Simulation summary

Crystal & Space group & Case & expt. & Method & Remark & WF [eV] \\
\hline
Zn₄Pd₅Ta (110) surface & P4/mmm, #123 & slab thickness = 6.0 Å & - & DFT-PBEsol & - & 4.54 \\
Co₅Fe (110) surface & P4/mmm, #123 & slab thickness = 10.4 Å & - & DFT-HSE06 & doubtful: the run may have ended in a false, metastable or unconverged electronic or spin state & 4.18 \\
IrHf₂ (100) surface & I4/mmm, #139 & slab thickness = 4.9 Å & - & DFT-r2SCAN & - & 4.06 \\
Al₄RhIr₂Ti (112̄0) surface & R3̄m, #166 & slab thickness = 6.4 Å & - & HISS & not the ground state & 4.89 \\
cobalt monosilicide (100) surface & Pnma, #62 & slab thickness = 10.6 Å & CoSi (P213): work function 4.87 eV (polycrystal) & rMS-RPBEl & - & 4.86 \\
Rh₃Ta (0001) surface & P6₃/mmc, #194 & slab thickness = 13.3 Å & - & DFT-r2SCAN & - & 4.95 \\
In₂AuPd & - & (110)-oriented film, approx. thickness 12 Å, Sb instead of the outermost In & - & DFT-HSE06 & doubtful & 4.28 \\
Pt2Pd4In & C2/m & (100) surface, 8.6 Å film & - & DFT-PBEsol & - & 4.95 \\
Ga₃IrLa (100) surface & I4mm, #107 & slab thickness = 8.6 Å & - & DFT-PBEsol & - & 3.95 \\
V & - & (111) film, about 8 Å thick & - & rVV10+SOC & - & 4.06 \\
VGeSb & - & (100)-oriented film, approximately 7 Å thick, indexed in the ordered unit cell, with Ti on the outermost V sites & - & DFT-PBEsol & - & 4.15 \\
MgAuIn & - & (110) film, about 9 Å thick & - & DFT-PBEsol & - & 4.15 \\
V₅Sb₄ (110) surface & I4/m, #87 & slab thickness = 6.9 Å & - & DFT (LDA) & - & 4.60 \\
Al₄CuRu & - & (100)-oriented film, approx. thickness 12 Å, In instead of the outermost Al & - & TM & - & 4.06 \\
RhMnAs (112̄0) surface & P6₃mc, #186 & slab thickness = 6.0 Å & - & DFT-r2SCAN & - & 4.60 \\
TiHf₄N₄ (001) surface & I4/m, #87 & slab thickness = 4.5 Å & - & DFT-r2SCAN & - & 2.82 \\